TiMoS4 (P2/m, monoclinic)
functional: MS2
average DOS within approximately ±0.2 eV of the Fermi level: 0.517 states/eV per atom

ZrReS3Te (P3m1, trigonal), biaxially strained by +2.4% in the (0001) plane, cell otherwise fixed
functional: r2SCAN meta-GGA
average DOS within approximately ±0.2 eV of the Fermi level: 0.629 states/eV per atom

NiAgCu4 (Pm, monoclinic)
functional: TPSS
average DOS within approximately ±0.2 eV of the Fermi level: 0.376 states/eV per atom

TiMoN (I-4m2, tetragonal), +2% uniaxial deformation along [001], cell otherwise fixed
functional: GGA-PBEsol
average DOS within approximately ±0.2 eV of the Fermi level: 0.631 states/eV per atom
ΔE vs. the undeformed cell: 3.630 meV atom⁻¹
uniaxial stress (tension positive): 4.750 GPa

TaMoS2Se2 (P3m1, trigonal), (0001)-plane biaxial strain: -4.5%
functional: SCAN
average DOS within approximately ±0.2 eV of the Fermi level: 0.457 states/eV per atom

AgInOS (P3m1, trigonal)
functional: GGA-PBE
average DOS within approximately ±0.2 eV of the Fermi level: 0.419 states/eV per atom
⟨v_F⟩: 2.786 10⁵ m/s

Ta2CoNiSi2 (R3m, rhombohedral)
functional: GGA-PBE
average DOS within approximately ±0.2 eV of the Fermi level: 0.506 states/eV per atom

TiScO3 (R3c, rhombohedral)
functional: GGA-PBE
average DOS within approximately ±0.2 eV of the Fermi level: 0.395 states/eV per atom
spin polarization ratio near the Fermi energy: 15.32 %
maximum local spin moment: 0.472 μB